DFT results

Crystal  Case  Functional  Remark  Adsorption energy for molecular (undissociated) adsorption, negative if favourable [eV]
amorphous SiO$_2$ with 4.1 OH/nm²  RuO4 adsorbed on a full inhibitor layer of octylphosphonic acid (bound by OctPO3H2 + OH* → PC8H18O3* + H2O; 4.1 per nm²), 1.45 nm² cell  HSE06-D3(BJ)//r2SCAN+rVV10  not checked against measurements; one patch of a glass that a learned potential made; the slab has a lower form  -0.62